Simulation summary

We ran AM05 on the neutral As vacancy (site 5 of 7) in InGa₅AlAs₇ [R3m] (42-atom supercell, referenced to the pure elements) (remark: doubtful: it includes the strain energy of another functional's geometry) and found that its formation enthalpy is 1.58 eV.
When a (001)-oriented ZrNbSb surface [I4/mmm] (14.9 Å thick layer) is calculated with DFT (PBEsol), the mean density of states in a window of roughly ±0.2 eV centred on E_F is 0.632 states/eV per atom.
We ran DFT (PBEsol) on the (10-10) surface of Al2C [P63/mmc] (13.5 Å film) (remark: doubtful) and found that its WF is 3.46 eV.
When a substitutional Au impurity at the Ag site (10-fold site) in SrAgO₂ [C2/m] (sublattice concentration 1/6) is calculated with HSE06 hybrid DFT (remark: doubtful: it includes the strain energy of another functional's geometry), the substitutional energy is 0.09 eV.
We ran HISS on a (100)-oriented Mn₂AlSi surface [I4/mmm] (5.6 Å thick layer) and found that its theoretical band gap is 0.00 eV.
We ran r2SCAN+D3(BJ) on a nanosheet of Bi₂Sb₂S₃Te₃ [Pm] (1 ML) and found that its ΔE_f is -0.22 eV atom⁻¹.
We ran PET-OMat-S+D3(BJ) (machine-learned potential) on a (10-11)-oriented Li₄BaBi₂ surface [R-3m] (12.4 Å thick layer) and found that its specific surface energy is 0.61 J m⁻².
When a (110)-oriented Ba₂Sn₃O₈ surface [C2/m] (5.7 Å thick layer) is calculated with DFT (PBEsol), the ionization potential is 4.92 eV.
We ran HSE06 hybrid DFT on a neutral La vacancy (next to 1 As, 2 Ge and 3 S) in La4GeAsS2 [P2/m] (32-atom cell, from the pure elements) (remark: doubtful: it includes the strain energy of another functional's geometry) and found that its formation enthalpy is 4.80 eV.
When trigonal barium silicide [P-3m1] is calculated with TM, the mean density of states in a window of roughly ±0.4 eV centred on E_F is 0.319 states/eV per atom.
When a (001)-oriented WIr₂Al₈ surface [Immm] (11.0 Å thick layer) is calculated with r2SCAN+SOC (remark: doubtful: it includes the strain energy of another functional's geometry), the specific surface energy is 1.96 J m⁻².
We ran r2SCAN+rVV10 on a (110)-oriented Co₂CuAl₄ surface [I4/mmm] (9.8 Å thick layer) and found that its WF is 4.50 eV.
When a (100)-oriented zinc monoxide surface [Pnma] (14.2 Å thick layer) is calculated with HSE06 hybrid DFT, the electron affinity is 4.13 eV. Measurements on ZnO (P63mc) find an electron affinity of 4.45 eV.
We ran r2SCAN meta-GGA on a (11-20)-oriented Sc₂Au₄ZnGa surface [R-3m] (11.5 Å thick layer) and found that its specific surface energy is 1.03 J m⁻².
We ran N12 on a (11-20)-oriented SrPdNiZn surface [R3m] (6.4 Å thick layer) and found that its mean density of states in a window of roughly ±0.2 eV centred on E_F is 0.615 states/eV per atom.
When the neutral As vacancy (site 1 of 2) in Ga₃PAsSb [P3m1] (periodic cell with 36 atoms) is calculated with N12, the theoretical energy gap between occupied and unoccupied states is 0.000 eV.
We ran DFT (PBEsol) on neutral H at an interstitial site in PtNi₃Zn₄ [Pmmm] (periodic cell with 32 atoms) and found that its mean density of states in a window of roughly ±0.4 eV centred on E_F is 0.323 states/eV per atom.
We ran HSE06 hybrid DFT on a (100)-oriented MgZn₂WN₄ surface [I-42m] (4.7 Å thick layer) and found that its electron affinity is 4.92 eV.
We ran r2SCAN meta-GGA on a (001) slab of Au₂SnBi (~8 Å thick ({10-10} of the parent hexagonal lattice), outermost Bi replaced by Sb) and found that its mean density of states in a window of roughly ±0.2 eV centred on E_F is 0.367 states/eV per atom.
We ran HSE06 hybrid DFT on the neutral In vacancy (next to 1 In, 2 S and 1 Se) in In₃GaSeS₃ [Pm] (periodic cell with 32 atoms) and found that its theoretical largest eigenvalue gap in the neighborhood of the Fermi level is 1.093 eV, its theoretical energy gap between occupied and unoccupied states is 1.093 eV, its net spin magnetic moment per cell is 1 μ_B and its largest on-site spin moment is 0.539 μ_B.
When Cs₂NaLi₂Br₅ [C2/m] is calculated with DFT (PBEsol) (remark: doubtful: the cell and its end members may not have kept one structure), the ΔH_mix relative to Cs₂Li₃Br₅ (C2/m) and Cs₂Na₃Br₅ (C2/m) is -16.03 meV per atom.
We ran r2SCAN meta-GGA on the neutral Sr vacancy in Sr₃Ca₃As₄P₂ [P-62m] (periodic cell with 36 atoms) (remark: doubtful: the moment doesn't fit the electron count, so bands are partly filled on this k-mesh) and found that its theoretical largest eigenvalue gap in the neighborhood of the Fermi level is 0.436 eV and its theoretical energy gap between occupied and unoccupied states is 0.000 eV.
We ran HSE06 hybrid DFT on a substitutional Cl impurity at the F site (site 1 of 3) in a sheet of In₃SeF₇ (sublattice concentration 1/21) (remark: doubtful) and found that its electron affinity is 3.89 eV.
We ran MS-B86bl on a nanosheet of Cu₂MoCl₆ [R-3] (1 ML) and found that its mean density of states in a window of roughly ±0.2 eV centred on E_F is 0.540 states/eV per atom, its spin polarisation in the vicinity of the Fermi level is 99.82 % and its largest on-site spin moment is 2.032 μ_B.